O/Mo(1 ML)/Pd/Pt(111) was studied in PET-MAD (a learned potential), where its O adsorption energy at 1/4 ML coverage equals -5.39 eV, its differential O adsorption energy from 1/4 to 1/2 ML equals -5.33 eV, its differential O adsorption energy from 1/2 to 1 ML equals -4.64 eV and its O–surface stretching frequency at 1/4 ML equals 476 cm⁻¹. Within HSE06 (our DFT code, free layers: 2, k points: 12, layers: 4), oxygen adsorbed on Ir(111) is found to have an O adsorption energy at 1/4 ML coverage of -1.63 eV and a work function change at 1/4 ML of 0.31 eV. Within r2SCAN (VASP), O* on the Ir(111)-supported Al monolayer with +0.8% applied strain is found to have an O adsorption energy at 1/4 ML coverage of -5.03 eV, a differential O adsorption energy from 1/4 to 1/2 ML of -5.08 eV, a differential O adsorption energy from 1/2 to 1 ML of -5.34 eV, a work function change at 1/4 ML of 0.12 eV and an O–surface stretching frequency at 1/4 ML of 491 cm⁻¹. Within the mean of r2SCAN and BEEF-vdW, oxygen on Rh(111) at +3% strain is found to have an O adsorption energy at 1/4 ML coverage of -2.06 eV, a differential O adsorption energy from 1/4 to 1/2 ML of -1.66 eV, a differential O adsorption energy from 1/2 to 1 ML of -1.13 eV, an O–surface stretching frequency at 1/4 ML of 409 cm⁻¹ and a layer inversion energy for the two outermost layers under adsorbed oxygen of 0.00 eV atom⁻¹. Within r2SCAN (our DFT code, four layers), oxygen on Re_ML/Ru(0001) is found to have an O adsorption energy at 1/4 ML coverage of -3.58 eV, a differential O adsorption energy from 1/4 to 1/2 ML of -3.50 eV, a differential O adsorption energy from 1/2 to 1 ML of -3.22 eV and a work function change at 1/4 ML of -0.08 eV. Within the mean of r2SCAN and BEEF-vdW, an oxygen adlayer on a Pd(111) slab strained by +0.6% is found to have an O adsorption energy at 1/4 ML coverage of -1.43 eV, a differential O adsorption energy from 1/4 to 1/2 ML of -0.682 eV, a differential O adsorption energy from 1/2 to 1 ML of 0.563 eV, a work function change at 1/4 ML of 0.56 eV, an O–surface stretching frequency at 1/4 ML of 437 cm⁻¹ and a layer inversion energy for the two outermost layers under adsorbed oxygen of 0.00 eV atom⁻¹. Within HSE06 (VASP), oxygen adsorbed on Os(0001) is found to have an O adsorption energy at 1/4 ML coverage of -2.36 eV and a work function change at 1/4 ML of 0.037 eV. oxygen adsorbed on Ru(0001) was studied in r2SCAN (our DFT code, four layers), where its O adsorption energy at 1/4 ML coverage equals -3.03 eV, its differential O adsorption energy from 1/4 to 1/2 ML equals -2.39 eV, its differential O adsorption energy from 1/2 to 1 ML equals -1.82 eV and its work function change at 1/4 ML equals 0.20 eV. Within PET-MAD (a learned potential), an oxygen adlayer on a Fe(110) slab strained by -4.8% is found to have an O adsorption energy at 1/4 ML coverage of -4.36 eV, a differential O adsorption energy from 1/4 to 1/2 ML of -2.98 eV, a differential O adsorption energy from 1/2 to 1 ML of -1.83 eV and an O–surface stretching frequency at 1/4 ML of 620 cm⁻¹. oxygen on a monolayer of Tc on Re on Mo(110) at +6% strain was studied in r2SCAN (our DFT code, free layers: 2, layers: 4), where its O adsorption energy at 1/4 ML coverage equals -5.11 eV, its differential O adsorption energy from 1/4 to 1/2 ML equals -3.79 eV, its differential O adsorption energy from 1/2 to 1 ML equals -2.97 eV and its O–surface stretching frequency at 1/4 ML equals 416 cm⁻¹. Within BEEF-vdW (VASP), O* on the Pt(111)-supported Tc monolayer with +2.4% applied strain is found to have an O adsorption energy at 1/4 ML coverage of -3.73 eV, a differential O adsorption energy from 1/4 to 1/2 ML of -3.33 eV, a differential O adsorption energy from 1/2 to 1 ML of -2.91 eV, a work function change at 1/4 ML of -0.03 eV and an O–surface stretching frequency at 1/4 ML of 427 cm⁻¹. oxygen on a monolayer of Al on Pd(111) at +1.5% strain was studied in PET-MAD (a learned potential), where its O adsorption energy at 1/4 ML coverage equals -5.26 eV, its differential O adsorption energy from 1/4 to 1/2 ML equals -5.90 eV, its differential O adsorption energy from 1/2 to 1 ML equals -6.52 eV and its O–surface stretching frequency at 1/4 ML equals 440 cm⁻¹. O/Ni(1 ML)/Cu/Ru(0001) (ε = -4%) was studied in PET-MAD (a learned potential), where its O adsorption energy at 1/4 ML coverage equals -4.02 eV, its differential O adsorption energy from 1/4 to 1/2 ML equals -3.16 eV, its differential O adsorption energy from 1/2 to 1 ML equals -1.59 eV and its O–surface stretching frequency at 1/4 ML equals 473 cm⁻¹. oxygen on Mg_ML/Au(111) was studied in PET-MAD (a learned potential), where its O adsorption energy at 1/4 ML coverage equals -5.13 eV, its differential O adsorption energy from 1/4 to 1/2 ML equals -5.11 eV, its differential O adsorption energy from 1/2 to 1 ML equals -3.63 eV and its O–surface stretching frequency at 1/4 ML equals 388 cm⁻¹. the O/Ir(1 ML)/Pt/Ir(111) system was studied in the mean of r2SCAN and BEEF-vdW, where its O adsorption energy at 1/4 ML coverage equals -1.95 eV, its differential O adsorption energy from 1/4 to 1/2 ML equals -1.49 eV, its differential O adsorption energy from 1/2 to 1 ML equals -0.391 eV, its work function change at 1/4 ML equals 0.19 eV, its O–surface stretching frequency at 1/4 ML equals 509 cm⁻¹ and its layer inversion energy for the two outermost layers under adsorbed oxygen equals 0.071 eV atom⁻¹. Within r2SCAN (our DFT code), the O/Ir(1 ML)/Rh/Ir(111) system is found to have an O adsorption energy at 1/4 ML coverage of -1.61 eV, a differential O adsorption energy from 1/4 to 1/2 ML of -1.42 eV, a differential O adsorption energy from 1/2 to 1 ML of -0.58 eV and an O–surface stretching frequency at 1/4 ML of 476 cm⁻¹. oxygen on a monolayer of Ni on Cu(111) was studied in BEEF-vdW (VASP), where its O adsorption energy at 1/4 ML coverage equals -2.47 eV and its work function change at 1/4 ML equals 0.53 eV. O* on the Pt(111)-supported Os monolayer with +8.3% applied strain was studied in RPA (VASP), where its O adsorption energy at 1/4 ML coverage equals -4.02 eV, its differential O adsorption energy from 1/4 to 1/2 ML equals -3.14 eV and its differential O adsorption energy from 1/2 to 1 ML equals -1.76 eV. oxygen on Pb_ML/Y(0001) was studied in PET-MAD (a learned potential), where its O adsorption energy at 1/4 ML coverage equals -6.94 eV, its differential O adsorption energy from 1/4 to 1/2 ML equals -6.64 eV, its differential O adsorption energy from 1/2 to 1 ML equals 2.30 eV and its O–surface stretching frequency at 1/4 ML equals 243 cm⁻¹. O* on the Ir(111)-supported Be monolayer with -1.4% applied strain was studied in PET-MAD (a learned potential), where its O adsorption energy at 1/4 ML coverage equals -6.39 eV, its differential O adsorption energy from 1/4 to 1/2 ML equals -5.59 eV, its differential O adsorption energy from 1/2 to 1 ML equals -6.12 eV and its O–surface stretching frequency at 1/4 ML equals 573 cm⁻¹. Within PET-MAD (a learned potential), O on V–Mo–V(110) under +2% strain is found to have an O adsorption energy at 1/4 ML coverage of -6.26 eV, a differential O adsorption energy from 1/4 to 1/2 ML of -5.88 eV, a differential O adsorption energy from 1/2 to 1 ML of -4.93 eV and an O–surface stretching frequency at 1/4 ML of 514 cm⁻¹. oxygen adsorbed on Ti(0001) was studied in r2SCAN (our DFT code), where its O adsorption energy at 1/4 ML coverage equals -6.39 eV and its O–surface stretching frequency at 1/4 ML equals 468 cm⁻¹. an oxygen adlayer on a Cu(111) slab strained by +2% was studied in BEEF-vdW (VASP), where its O adsorption energy at 1/4 ML coverage equals -1.47 eV, its differential O adsorption energy from 1/4 to 1/2 ML equals -0.219 eV, its differential O adsorption energy from 1/2 to 1 ML equals 1.05 eV, its work function change at 1/4 ML equals 1.1 eV and its O–surface stretching frequency at 1/4 ML equals 421 cm⁻¹. O on Ru–Ir–Ru(0001) under +4% strain was studied in r2SCAN (VASP), where its O adsorption energy at 1/4 ML coverage equals -3.23 eV, its differential O adsorption energy from 1/4 to 1/2 ML equals -2.73 eV, its work function change at 1/4 ML equals 0.25 eV and its O–surface stretching frequency at 1/4 ML equals 460 cm⁻¹. oxygen on Al(111) at -3% strain was studied in the mean of r2SCAN and BEEF-vdW, where its O adsorption energy at 1/4 ML coverage equals -4.37 eV, its differential O adsorption energy from 1/4 to 1/2 ML equals -4.50 eV, its differential O adsorption energy from 1/2 to 1 ML equals -4.85 eV, its work function change at 1/4 ML equals 0.06 eV, its O–surface stretching frequency at 1/4 ML equals 404 cm⁻¹ and its layer inversion energy for the two outermost layers under adsorbed oxygen equals 0.00 eV atom⁻¹. O/Re(1 ML)/Ir/Pd(111) (ε = -4.9%) was studied in PET-MAD (a learned potential), where its O adsorption energy at 1/4 ML coverage equals -3.74 eV, its differential O adsorption energy from 1/4 to 1/2 ML equals -3.82 eV, its differential O adsorption energy from 1/2 to 1 ML equals -3.48 eV and its O–surface stretching frequency at 1/4 ML equals 555 cm⁻¹. O on Al–Pt–Al(111) under +5% strain was studied in HSE06 (our DFT code, free layers: 2, k points: 12, layers: 4), where its O adsorption energy at 1/4 ML coverage equals -4.54 eV, its differential O adsorption energy from 1/4 to 1/2 ML equals -4.83 eV, its differential O adsorption energy from 1/2 to 1 ML equals -5.44 eV and its work function change at 1/4 ML equals -0.04 eV. oxygen on V(110) at +0.5% strain was studied in the mean of r2SCAN and BEEF-vdW, where its O adsorption energy at 1/4 ML coverage equals -5.17 eV, its differential O adsorption energy from 1/4 to 1/2 ML equals -4.58 eV, its differential O adsorption energy from 1/2 to 1 ML equals -3.65 eV, its work function change at 1/4 ML equals -0.15 eV, its O–surface stretching frequency at 1/4 ML equals 506 cm⁻¹ and its layer inversion energy for the two outermost layers under adsorbed oxygen equals 0.00 eV atom⁻¹. Within the mean of r2SCAN and BEEF-vdW, an oxygen adlayer on a Pt(111) slab strained by +2% is found to have an O adsorption energy at 1/4 ML coverage of -1.26 eV, a differential O adsorption energy from 1/4 to 1/2 ML of -0.796 eV, a differential O adsorption energy from 1/2 to 1 ML of 0.249 eV, a work function change at 1/4 ML of 0.16 eV, an O–surface stretching frequency at 1/4 ML of 434 cm⁻¹ and a layer inversion energy for the two outermost layers under adsorbed oxygen of 0.00 eV atom⁻¹. O* on the Pt(111)-supported Mo monolayer with +2.4% applied strain was studied in PET-MAD (a learned potential), where its O adsorption energy at 1/4 ML coverage equals -5.53 eV, its differential O adsorption energy from 1/4 to 1/2 ML equals -5.58 eV, its differential O adsorption energy from 1/2 to 1 ML equals -4.81 eV and its O–surface stretching frequency at 1/4 ML equals 485 cm⁻¹. Within the mean of r2SCAN and BEEF-vdW, O on Tc–W–Tc(0001) under +7.5% strain is found to have an O adsorption energy at 1/4 ML coverage of -3.97 eV, a differential O adsorption energy from 1/4 to 1/2 ML of -3.74 eV, a differential O adsorption energy from 1/2 to 1 ML of -2.67 eV, a work function change at 1/4 ML of 0.18 eV, an O–surface stretching frequency at 1/4 ML of 446 cm⁻¹ and a layer inversion energy for the two outermost layers under adsorbed oxygen of -0.097 eV atom⁻¹. O on Nb–Ir–Nb(110) under +4% strain was studied in PET-MAD (a learned potential), where its O adsorption energy at 1/4 ML coverage equals -6.75 eV, its differential O adsorption energy from 1/4 to 1/2 ML equals -6.18 eV, its differential O adsorption energy from 1/2 to 1 ML equals -5.00 eV and its O–surface stretching frequency at 1/4 ML equals 440 cm⁻¹.